When a surface Cu atom (bonded to 9 Cu, and to F of the adsorbate; level with the adsorbate-free surface's top heavy atom; one of 3 alike) beside reacted ClF (split into F (on Cu) and Cl (on Cu)) on clean Cu(111) surface (areal coverage of 1.14 per square nanometer) is calculated with PBEsol ΔSCF on r2SCAN+rVV10 geometries (remark: its lab check passed, but had no case like this; other products may be lower), the EB(Cu 2p3/2) (EF = 0, calibrated to one experimental line) is 932.36 eV and the ΔBE(Cu 2p3/2) vs. the substrate peak is -0.45 eV.